Computed values

## hexagonal BaMg6Ga4 (P-6m2, No. 187)
rev-vdW-DF2 results
mean density of states in a window of roughly ±0.4 eV centred on E_F: 0.314 states/eV per atom

## tetragonal Y2HfIr3 (P4/mmm, No. 123), platinum on the iridium site (12-fold site), substituted fraction x = 1/27
DFT (PBEsol) results
remark: doubtful
mean density of states in a window of roughly ±0.4 eV centred on E_F: 0.472 states/eV per atom

## orthorhombic SrNiIn4 (Cmcm, No. 63)
hybrid DFT (HSE06) results
mean density of states in a window of roughly ±0.4 eV centred on E_F: 0.335 states/eV per atom

## monoclinic Ta6WC7 (C2/m, No. 12)
HLE17 results
mean density of states in a window of roughly ±0.4 eV centred on E_F: 0.384 states/eV per atom

## monoclinic AuInBi (C2/m, No. 12)
DFT (PBEsol) results
mean density of states in a window of roughly ±0.4 eV centred on E_F: 0.383 states/eV per atom

## cubic U4Re7Si6 (Im-3m, No. 229)
hybrid DFT (HSE06) results
mean density of states in a window of roughly ±0.4 eV centred on E_F: 0.494 states/eV per atom

## rhombohedral Mg3Zn8Al (R3m, No. 160), calcium on the magnesium site (next to 1 Al, 3 Mg and 12 Zn), 8.33% Ca doping
DFT (r2SCAN) results
remark: doubtful
mean density of states in a window of roughly ±0.4 eV centred on E_F: 0.267 states/eV per atom

## Au4Ga3Sb3 (P3m1)
DFT (r2SCAN) results
mean density of states in a window of roughly ±0.4 eV centred on E_F: 0.336 states/eV per atom